Calculated properties

Q: What does rev-vdW-DF2//r2SCAN+rVV10 give for the reaction HfCp(NMe2)3 → C11H22HfN3* + H* (by C-H scission; HfCp(NMe2)3 = (cyclopentadienyl)tris(dimethylamido)hafnium) at a full inhibitor layer of ethanethiol (bound by EtSH → C2H5S* + ½ H2; 6.3 per nm²), less one molecule per cell, on clean Ru(0001) surface (surface cell area 1.57 nm²) (remark: not checked against measurements; an unconfirmed saddle; the inhibitors move aside, over an unknown barrier)?
A: The transition-state energy (relative to the separated reactants) is 1.49 eV, the activation barrier (from the adsorbed state) is 2.09 eV and the shift of the transition-state energy by the inhibitor (inhibited less uninhibited surface, each at its best site) is 3.82 eV.

Q: What does PBE0-D3(BJ) on r2SCAN+rVV10 geometries give for the reaction Si-O + H2 → Si-H + H-O of one molecule with one Si-O bond in amorphous silicon oxycarbide with 9% C and no H (modelled as Si42C10O64) (at one 1.7 Å bond picked for a low transition state, with the attacked Si bonded to 3 O and 1 C, and the leaving O to 2 Si at an angle of 125° to the bond) (remark: barely checked against measurements; the glass is a bond-switching model; probably about 0.2 eV too low, to judge by coupled cluster on molecules)?
A: The transition-state energy (relative to the free gas and the empty glass) is 1.40 eV and the activation barrier (from the molecule's lowest state beside the bond) is 1.55 eV.

Task: estimate the rev-vdW-DF2//r2SCAN+rVV10 result for the reaction O-H* + MoO2Cl2 → O-MoO2Cl* + HCl at a full inhibitor layer of (dimethylamino)trimethylsilane (bound by SiMe3(NMe2) + H* → SiC3H9* + C2H7N; 0.7 per nm²) on methylated amorphous SiO2 with 2.8 Si-CH3/nm² and 1.4 OH/nm² (model of SiOCH) (surface cell area 1.45 nm²) (remark: not checked against measurements; one patch of a glass that a learned potential made; the slab may have a lower form).
Answer: transition-state energy (relative to the separated reactants) 0.73 eV, activation barrier (from the adsorbed state) 1.15 eV, reaction energy (from the separated reactants to the adsorbed products) 0.18 eV and reaction energy (from the separated reactants to the separated products) 0.42 eV

Task: estimate the r2SCAN+rVV10 result for the reaction Si-O + NH3 → Si-NH2 + H-O of one molecule with one Si-O bond in amorphous Si36O75H6 cell representing SiO2 with one OH per six silicon atoms (scission of one 1.62 Å bond chosen for its low-energy product, with 4 O around the attacked silicon and 2 Si subtending 152° at the leaving oxygen) (remark: barely checked against measurements; the glass is a bond-switching model; probably about 0.2 eV too low, to judge by coupled cluster on molecules).
Answer: transition-state energy (relative to the free gas and the empty glass) 0.67 eV and activation barrier (from the molecule's lowest state beside the bond) 1.50 eV

Q: What does RPBE//r2SCAN+rVV10 give for the reaction Ta(NMe2)5 → TaC8H23N4* + C2H6N* + H* (in which further bonds part too; Ta(NMe2)5 = pentakis(dimethylamido)tantalum) on bare Mo(110) (1.12 nm² cell) (remark: r2SCAN+rVV10 missed its lab check on barriers; a lower path may exist; other bonds change too)?
A: The transition-state energy (relative to the separated reactants) is 2.08 eV.

Q: What does r2SCAN+rVV10 give for the reaction Mo(NMe2)4 → C8H23MoN4* + H* (by C-H scission, on the surface's metal atoms; Mo(NMe2)4 = tetrakis(dimethylamido)molybdenum) at a full inhibitor layer of bis(dimethylamino)dimethylsilane (bound by SiMe2(NMe2)2 → SiC4H12N* + C2H6N*; 1.1 per nm²), less one molecule per cell, on clean (100) surface of TiN (surface cell area 1.78 nm²) (remark: not checked against measurements)?
A: The transition-state energy (relative to the separated reactants) is -0.82 eV, the activation barrier (from the adsorbed state) is 2.39 eV, the shift of the transition-state energy by the inhibitor (inhibited less uninhibited surface, each at its best site) is 2.14 eV and the reaction energy (from the separated reactants to the adsorbed products) is -2.79 eV.

Task: estimate the PBE0-D3(BJ) on r2SCAN+rVV10 geometries result for the reaction Al-O + NH3 → Al-NH2 + H-O of one molecule with one Al-O bond in Al2O3 in the amorphous state (scission of a representative 1.82 Å bond, with 5 O around the attacked aluminum and 3 Al around the leaving oxygen, whose other bonds lie 118° and 132° from it) (remark: barely checked against measurements; a learned potential made the glass; other bonds change too; probably about 0.2 eV too low, to judge by coupled cluster on molecules; the search is unsure in glasses with a metal; the attacked bond doesn't fully break).
Answer: transition-state energy (relative to the free gas and the empty glass) 2.32 eV

Q: What does r2SCAN+rVV10 give for the reaction In-O + H2O → In-OH + H-O of one molecule with one In-O bond in InGaZnO4 in the amorphous state (at one 2.09 Å bond picked as typical, with the attacked In bonded to 5 O, and the leaving O to 1 Ga, 1 Zn and 1 In at angles of 102° and 137° to the bond) (remark: barely checked against measurements; a learned potential made the glass; other bonds change too; probably about 0.2 eV too low, to judge by coupled cluster on molecules; the search is unsure in glasses with a metal; the attacked bond doesn't fully break)?
A: The transition-state energy (relative to the free gas and the empty glass) is 1.10 eV.

Task: estimate the rev-vdW-DF2//r2SCAN+rVV10 result for the reaction Hf(NMe2)4 → Hf(NMe2)3* + NMe2* (Hf(NMe2)4 = tetrakis(dimethylamido)hafnium) at a full inhibitor layer of trimethoxy(phenyl)silane (bound by SiPh(OMe)3 → SiC9H13O3* + ½ H2; 1.3 per nm²) on bare W(110) (1.48 nm² cell) (remark: not checked against measurements).
Answer: transition-state energy (relative to the separated reactants) 0.28 eV, activation barrier (from the adsorbed state) 1.21 eV, shift of the transition-state energy by the inhibitor (inhibited less uninhibited surface, each at its best site) 3.28 eV and reaction energy (from the separated reactants to the adsorbed products) -0.83 eV

Task: estimate the r2SCAN+rVV10 result for the reaction Si-N + HF → Si-F + H-N of one molecule with one Si-N bond in hydrogenated a-SiCN containing 39 atom % H (Si36N22C28H54 supercell) (at one 1.77 Å bond picked for a low transition state, with the attacked Si bonded to 1 H and 3 N, and the leaving N to 1 H and 2 Si at angles of 114° and 126° to the bond) (remark: barely checked against measurements; the glass is a bond-switching model; probably about 0.2 eV too low, to judge by coupled cluster on molecules; the highest of 2 saddles).
Answer: transition-state energy (relative to the free gas and the empty glass) -0.36 eV and activation barrier (from the molecule's lowest state beside the bond) 0.41 eV

Task: estimate the HSE06-D3(BJ)//r2SCAN+rVV10 result for the reaction O-H* + HfCp(NMe2)3 → O-Hf(C5H5)(NMe2)2* + HNMe2 (HfCp(NMe2)3 = (cyclopentadienyl)tris(dimethylamido)hafnium) at a full inhibitor layer of 2,2,6,6-tetramethyl-3,5-heptanedione (enol) (bound by Hthd + OH* → C11H19O2* + H2O; 1.7 per nm²) on amorphous HfO2 surface with an OH density of 6.7 nm⁻² (surface cell area 1.19 nm²) (remark: not checked against measurements; from a constrained structure, not a true saddle; one patch of a glass that a learned potential made).
Answer: transition-state energy (relative to the separated reactants) 3.65 eV, activation barrier (from the adsorbed state) 4.44 eV and shift of the transition-state energy by the inhibitor (inhibited less uninhibited surface, each at its best site) 5.40 eV

Q: What does rev-vdW-DF2//r2SCAN+rVV10 give for the reaction N-H* + MoO2Cl2 → N-MoOCl2(OH)* on AlN(0001) slab in which three of every four top aluminum atoms carry NH2 and the fourth carries NH3 (surface cell area 1.00 nm²) (remark: r2SCAN+rVV10 missed its lab check on barriers; a higher saddle may lie on the way; other bonds change too; the polar slab has an unscreened field)?
A: The transition-state energy (relative to the separated reactants) is -0.25 eV.

Q: What does r2SCAN+rVV10 give for the reaction [C2H3O2]* + TiCl4 → Cl* + [C2H3O2]TiCl3 at a full inhibitor layer of acetic acid (bound by AcOH + NH2* → C2H3O2* + NH3; 4.3 per nm²), less one molecule per cell, on a-Si3N4 surface bearing 4.3 NH2 groups and 4.3 NH groups per nm² (surface cell area 1.16 nm²) (remark: not checked against measurements; its edge-sharing tetrahedra may be unusually reactive; one patch of a glass that a learned potential made; the slab has a lower form)?
A: The transition-state energy (relative to the separated reactants) is 0.78 eV, the activation barrier (from the adsorbed state) is 2.21 eV, the reaction energy (from the separated reactants to the adsorbed products) is -0.37 eV and the reaction energy (from the separated reactants to the separated products) is 0.22 eV.

Task: estimate the ωB97M-V//r2SCAN+rVV10 with a CCSD(T) cluster correction result for the reaction Ge-H* + SiH2Cl2 → Ge-Cl* + SiH3Cl on H-terminated Si0.5Ge0.5(100)-(2×1) (one H per dimer atom) (surface cell area 1.22 nm²) (remark: r2SCAN+rVV10 missed its lab check on barriers; one random arrangement of the alloy).
Answer: transition-state energy (relative to the separated reactants) 1.28 eV

Q: What does r2SCAN+rVV10 give for the reaction Si-O + H2O → Si-OH + H-O of one molecule with one Si-O bond in carbon-doped oxide (SiCOH) with two CH3 for every three Si (amorphous Si27C18O45H54 model) (average of 3 typical bonds) (remark: barely checked against measurements; the glass is a bond-switching model; probably about 0.2 eV too low, to judge by coupled cluster on molecules)?
A: The transition-state energy (relative to the free gas and the empty glass) is 1.38 eV and the activation barrier (from the molecule's lowest state beside the bond) is 1.82 eV.

Task: estimate the r2SCAN on r2SCAN+rVV10 geometries result for the reaction B-N + NH3 → B-NH2 + H-N of one molecule with one B-N bond in amorphous SiBCN with 8% H (modelled as Si28B24N54C8H10) (at one 1.44 Å bond picked as typical, with the attacked B bonded to 2 N and 1 C, and the leaving N to 2 B and 1 Si at angles of 98° and 129° to the bond) (remark: barely checked against measurements; the glass is a bond-switching model; this glass's gap and easiest reactions may be those of defects; probably about 0.2 eV too low, to judge by coupled cluster on molecules; the attacked bond doesn't fully break).
Answer: transition-state energy (relative to the free gas and the empty glass) 1.23 eV and activation barrier (from the molecule's lowest state beside the bond) 1.24 eV

Task: estimate the r2SCAN+rVV10 result for the reaction MoCl5 → MoCl4* + Cl* at a full inhibitor layer of acetylacetone (enol) (bound by Hacac → C5H7O2* + ½ H2; 2.4 per nm²) on clean Pt(111) surface (surface cell area 1.67 nm²) (remark: not checked against measurements; a higher saddle may lie on the way; a surface atom is drawn up, over an unknown barrier; an unconfirmed saddle; the inhibitors move aside, over an unknown barrier).
Answer: transition-state energy (relative to the separated reactants) 0.70 eV, activation barrier (from the adsorbed state) 1.88 eV and shift of the transition-state energy by the inhibitor (inhibited less uninhibited surface, each at its best site) 3.80 eV

Q: What does PBE0-D3(BJ) on r2SCAN+rVV10 geometries give for the reaction Ta-O + H2 → Ta-H + H-O of one molecule with one Ta-O bond in Ta2O5 in the amorphous state (attack on the Ta of one TaO5 unit, at a 1.98 Å bond selected for a low-lying TS and product, leaving O shared by 2 Ta at an angle of 105°) (remark: barely checked against measurements; a learned potential made the glass; other bonds change too; probably about 0.2 eV too low, to judge by coupled cluster on molecules; the search is unsure in glasses with a metal; reducing the cations instead may be far more favourable; the attacked bond doesn't fully break)?
A: The transition-state energy (relative to the free gas and the empty glass) is 0.65 eV and the activation barrier (from the molecule's lowest state beside the bond) is 0.76 eV.

Task: estimate the r2SCAN+rVV10 result for the reaction HfCl4 → HfCl3* + Cl* (with further changes of bonds) on clean (010) surface of orthorhombic NiSi (Pnma, b < a and b < c) (surface cell area 1.13 nm²) (remark: this method missed its lab check on barriers; the slab has a lower form).
Answer: transition-state energy (relative to the separated reactants) -1.74 eV

Task: estimate the RPBE//r2SCAN+rVV10 result for the reaction SiH2(g) → SiH2* (addition to dangling bonds; the Si atom bridges the two sites) at two neighbouring atoms of a step's edge (bare Si and bare Si) on stepped 4H-SiC(000-1) surface with bilayer steps, H-terminated except at the reaction site (2.62 nm² supercell) (remark: r2SCAN+rVV10 missed its lab check on barriers; a spin crossing wasn't calculated; a structure isn't fully relaxed; its electronic state is in doubt; the saddle may be that of another motion).
Answer: transition-state energy (relative to the separated reactants) -2.06 eV

Task: estimate the rev-vdW-DF2//r2SCAN+rVV10 result for the reaction [C2H3O2]* + Ru(tmm)(CO)3 → [C2H3O2]Ru(tmm)(CO)2* + CO (Ru(tmm)(CO)3 = tricarbonyl(trimethylenemethane)ruthenium) at a full inhibitor layer of acetic acid (bound by AcOH + OH* → C2H3O2* + H2O; 3.8 per nm²) on disordered RuO2 layer on Ru(0001), with 3.8 OH per nm² (a model of ruthenium's native oxide) (surface cell area 1.57 nm²) (remark: not checked against measurements; an unconfirmed saddle; its electronic state is in doubt; one patch of a glass that a learned potential made).
Answer: transition-state energy (relative to the separated reactants) 1.26 eV and activation barrier (from the adsorbed state) 2.00 eV

Q: What does HSE06-D3(BJ)//r2SCAN+rVV10 give for the reaction O-H* + SiMe2(NMe2)2 → O-SiMe2(NMe2)* + HNMe2 (SiMe2(NMe2)2 = bis(dimethylamino)dimethylsilane) on hydroxylated monoclinic ZrO2(-111) with 4.5 bridging OH nm⁻² (surface cell area 1.33 nm²) (remark: r2SCAN+rVV10 missed its lab check on barriers)?
A: The transition-state energy (relative to the separated reactants) is -0.69 eV.

Q: What does rev-vdW-DF2//r2SCAN+rVV10 give for the reaction [C2H5O]* + Ru(EtCp)2 → EtCp* + [C2H5O]Ru(EtCp) (Ru(EtCp)2 = bis(ethylcyclopentadienyl)ruthenium) at a full inhibitor layer of ethanol (bound by EtOH → C2H5O* + ½ H2; 5.4 per nm²) on clean Co(0001) surface (surface cell area 1.47 nm²) (remark: not checked against measurements; a higher saddle may lie on the way; an inhibitor lifts off the surface, over an unknown barrier; an unconfirmed saddle)?
A: The transition-state energy (relative to the separated reactants) is 2.84 eV and the activation barrier (from the adsorbed state) is 3.39 eV.

Q: What does HSE06-D3(BJ)//r2SCAN+rVV10 give for the reaction PH3(g) → PH2* + H* (dissociative adsorption) at the two atoms of one dimer (bare Si and bare Si) on clean Si(001)-(2×1) with a subsurface P atom under the reaction site (2.36 nm² supercell) (remark: r2SCAN+rVV10 missed its lab check on barriers; its electronic state is in doubt)?
A: The transition-state energy (relative to the separated reactants) is -0.71 eV and the reverse barrier is 1.83 eV.